We ran rev-vdW-DF2 on r2SCAN+rVV10 geometries on one N2 molecule in organosilica glass (SiCOH) with Si:CH3 = 3:2 (model composition Si₂₇C₁₈O₄₅H₅₄) (deepest energy well in a single cell, centered 2.72 Å from the closest atom of the undisturbed matrix, with a closest contact of 2.64 Å between N and H) (remark: not checked against measurements; the glass is a bond-switching model) and found that its solution energy (from the free gas, negative if bound) is -0.21 eV. When an In atom (bonded to 5 O at 2.06 to 2.23 Å) in non-crystalline InGaZnO₄ formed by cooling at 3 kelvin per picosecond (quenched structure 2, no defects) is calculated with r2SCAN with semicore states (remark: such values missed their lab check, which had only other elements; a learned potential made the glass; the sign means little, as η is near 1), the quadrupole coupling C_Q of ¹¹⁵In is 263 MHz. When InTi₂C MAX phase (cell and coordinates from the r²SCAN meta-GGA) is calculated with r2SCAN + spin-orbit coupling + Boltzmann transport with a constant relaxation time (remark: the same calculation in r2SCAN missed its lab check on Hall coefficients for a constant mean free path; the mean Hall coefficient's sign depends on the scattering that is assumed; so anisotropic that a polycrystal's value can lie far from the mean), the ordinary weak-field Hall coefficient at 295 K (negative if electron-like) (field along a) is -8.09 ×10⁻¹⁰ m³/C, the ordinary weak-field Hall coefficient at 295 K (negative if electron-like) (field along c) is 1.17 ×10⁻¹⁰ m³/C and the ordinary weak-field Hall coefficient at 295 K (negative if electron-like) (averaged over directions) is -5.00 ×10⁻¹⁰ m³/C. When As_Sb at the ISF on the (111) plane in cubic AlSb (space group F4̄3m) (charge state 0) is calculated with PBEsol on rescaled r2SCAN geometries (VASP) (remark: not checked against measurements), the segregation energy (on the site nearest the fault plane, negative if bound) is 0.015 eV and the segregation energy (on the lowest site near the fault, negative if bound) is 0.006 eV. We ran B2GP-PLYP-D3(BJ)//ωB97X-D3(BJ) on the gas-phase dissociation AuCl(PF3) → AuCl + PF3 (remark: not checked against measurements) and found that its bond dissociation energy at 0 K is 2.46 eV. We ran optB88-vdW//r2SCAN+rVV10 on H2O adsorbed on a full inhibitor layer of butylphosphonic acid (bound by BuPO3H2 + OH* → PC4H10O3* + H2O; 0.7 per nm²) on SiOCH model surface of methylated a-SiO₂ (2.8 Si-CH₃/nm², 1.4 OH/nm²) (A = 1.45 nm² per cell) (remark: r2SCAN+rVV10 missed its lab check on layers' densities and losses; one patch of a glass that a learned potential made; the slab may have a lower form) and found that its molecular adsorption energy (negative if bound) is -0.50 eV. When gaseous TaClBr4 (name: tetrabromochlorotantalum) is calculated with binary-encounter-Bethe (BEB) theory on Hartree-Fock orbitals with an ωB97M-V threshold (remark: not checked against measurements; Hartree-Fock's electronic state may differ from DFT's), the peak total electron-impact ionization cross section is 21.7 Å² and the electron energy at the peak of the ionization cross section is 66 eV. We ran PBEsol (partly with r2SCAN force constants) + T-matrix and Boltzmann transport on interstitial B in wurtzite AlN (space group P63mc) (charge +1, no free-carrier scattering, 1e20 defects/cm³, averaged over directions) (remark: the same calculation in r2SCAN missed its lab check on dopants that give free carriers; the defect's scattering is probably a little low) and found that its lattice thermal conductivity at 300 K (free paths limited by boundaries to 20 nm) is 25.9 W/(m K), its lattice thermal conductivity at 300 K (free paths limited by boundaries to 100 nm) is 51.0 W/(m K) and its lattice thermal conductivity at 300 K (free paths limited by boundaries to 1000 nm) is 86.9 W/(m K). When MoHCl₂⁺ → MoCl₂⁺ + H (gas phase) is calculated with ωB97M-V//ωB97X-D3(BJ) (remark: not checked against measurements), the dissociation energy at 0 K is 2.32 eV. When one H2 molecule in amorphous SiC:H with a hydrogen content of 42 at.% (simulation cell Si₄₀C₄₄H₆₀) (lowest-energy interstitial site of one cell, centre 2.3 Å from the nearest pristine host atom, shortest nonbonded contact H···H 2.07 Å) is calculated with r2SCAN+rVV10 (remark: not checked against measurements; the glass is a bond-switching model), the solution energy (from the free gas, negative if bound) is -0.11 eV and the zero-point correction to the solution energy is 0.07 eV. We ran scalar-relativistic r2SCAN on an isolated pair of neutral N and Rb atoms (lowest electronic state found, spin-unrestricted) and found that its net number of unpaired spins (0.15 Å apart) is 2, its net number of unpaired spins (0.2 Å apart) is 2, its net number of unpaired spins (0.25 Å apart) is 2, its net number of unpaired spins (0.4 Å apart) is 2, its net number of unpaired spins (0.45 Å apart) is 2 and its net number of unpaired spins (0.5 Å apart) is 0.00. We ran r2SCAN+rVV10//rev-vdW-DF2 on the reaction MoO₂Br₂* + H* → MoO₂Br* + HBr* on the Mo(111) surface (remark: the same calculation in rev-vdW-DF2 missed its lab check; probably too high; no saddle, and the path may rise further) and found that its energy of the proposed path's top above the separately adsorbed reactants is 2.55 eV. When the surface reaction C₂H₂* → CHC* + H* on the Si-terminated MnP-type RhSi(011) surface (axes b < a < c) is calculated with RPBE//rev-vdW-DF2 (remark: not checked against measurements), the reaction energy (each species adsorbed separately) is 0.77 eV. When gas-phase dissociative attachment (e + Ru(C₄H₆)(CO) → CO + Ru(C₄H₆)⁻) (ligand: butadiene) is calculated with r2SCAN-D4//ωB97X-D3(BJ) (remark: not checked against measurements), the thermochemical threshold energy at 0 K is 2.19 eV. We ran LAK + defect scattering theory on off-center O_Pd in cubic AlPd (space group P2₁3) (remark: not checked against measurements) and found that its residual resistivity in the dilute limit is 49.4 μΩ cm per at.%. When gaseous Al(tBu)3 (name: tris(tert-butyl)aluminium) is calculated with ωB97X-D3(BJ), the zero-point energy is 9.947 eV. We ran r2SCAN-D4/SMD//B3LYP-D4 on the aqueous cleavage of the Si-N bond of Si(OH)2-NH in the ring Si(OH)2NH(SiH2NH)3 (a cluster model of silicon nitride) by water (associative route in pure H₂O, 3 explicit waters in addition to the reactants) (remark: this method missed its lab check) and found that its Gibbs energy of the product complex relative to the separated reactants (25 °C) is -20.4 kJ/mol. We ran r²SCAN on a nearest-neighbor Cu_Zn–F_O pair in wurtzite ZnO (charge +1, Cs symmetry, local vibrational mode: the 2nd highest of 2, in a phonon gap) and found that its share of the mode's kinetic energy (on the defect's F) is 0.80, its share of the mode's kinetic energy (on a Zn 2.10 Å from the defect's F) is 0.06, its share of the mode's kinetic energy (on a Zn 2.09 Å from the defect's F, the higher in share of 2 such) is 0.02, its share of the mode's kinetic energy (on a Zn 2.09 Å from the defect's F, the lower in share of 2 such) is 0.02 and its angle of the motion from the c axis (for the defect's F) is 19 degrees. We ran ωB97X-D3(BJ) on gaseous GaH3(NCMe) (name: (acetonitrile)trihydridogallium) and found that its Ga-H distance (center to ligand) is 1.575 Å, its Ga-N distance is 2.173 Å, its H-Ga-H angle is 118 degrees, its smallest H-Ga-N angle is 97 degrees and its largest H-Ga-N angle is 98 degrees. When the first intermediate in the aqueous cleavage of the Si-Si bond of SiH(SiH3)(OH)-SiH3 (a cluster model of silicon) by F⁻ (3 further explicit waters, etchant at 1 mol/L, associative path; at this point: adduct) is calculated with B3LYP-D4/C-PCM, the Si-Si distance (bond to the leaving group) is 2.355 Å, the Si-F distance (new bond) is 1.935 Å and the angle between the new bond and the bond to the leaving group is 83 degrees. When an isolated neutral Be–V atom pair (pair energy minus the sum of the isolated-atom energies, lowest state found) is calculated with scalar-relativistic LDA (remark: not checked against measurements), the interaction energy (1.3 Å apart) is 4.575 eV, the interaction energy (1.4 Å apart) is 3.029 eV, the interaction energy (1.5 Å apart) is 1.794 eV, the interaction energy (1.6 Å apart) is 0.712 eV, the interaction energy (1.8 Å apart) is -0.680 eV and the interaction energy (2 Å apart) is -1.307 eV. When tetragonal MoSi₂ (101) (space group I4/mmm) (outer planes as cut: Si/Mo/Si/Si at depths of 0.0/1.0/2.0/3.0 Å, axes: 3.2 × 3.2 × 7.9 Å) is calculated with rev-vdW-DF2 (remark: not checked against measurements), the work function is 5.15 eV. Experiment gives MoSi2 (I4/mmm) a work function of 4.73 eV. We ran transition-state theory on r2SCAN+rVV10 on the reaction O-H* + HfCp(NMe2)3 → O-Hf(NMe2)3* + CpH (HfCp(NMe2)3 = (cyclopentadienyl)tris(dimethylamido)hafnium) on m-ZrO₂(1̄11) hydroxylated with 4.5 bridging OH nm⁻² (1.33 nm² periodic slab, gas held at 10 Pa) (remark: this method missed its lab check on sticking probabilities; a lower, reacted state exists; includes a rearrangement of the surface; other bonds change too; with estimated vibrations) and found that its log10 of the net rate per site in s⁻¹, ignoring competing reactions (150 °C) is 2.1, its log10 of the net rate per site in s⁻¹, ignoring competing reactions (250 °C) is 0.6, its log10 of the net rate per site in s⁻¹, ignoring competing reactions (350 °C) is -0.4 and its log10 of the net rate per site in s⁻¹, ignoring competing reactions (450 °C) is -1.2. When the NO⁺ + Co(CO)₂ + 2e⁻ fragmentation channel of gas-phase Co(CO)₂(NO) under electron impact is calculated with ωB97M-V//ωB97X-D3(BJ) (remark: not checked against measurements; the double hybrid and the other functionals disagree; spin-contaminated), the thermochemical threshold energy at 0 K is 10.86 eV.